First-principles data

| Crystal | Symmetry | Case | Functional | In–N nearest-neighbour bond length for charge 0 [Å] | Magnitude of the In displacement from its lattice site for defect charge 0 [Å] | In–N nearest-neighbour bond length for charge -1 [Å] | Magnitude of the In displacement from its lattice site for defect charge -1 [Å] | In–N nearest-neighbour bond length for charge -2 [Å] | Magnitude of the In displacement from its lattice site for defect charge -2 [Å] |
|---|---|---|---|---|---|---|---|---|---|
| Si2CN4 | Aea2 | carbon-site indium | DD-RSH-CAM | 1.85 | 0.24 | 1.86 | 0.88 | 1.98 | 1.22 |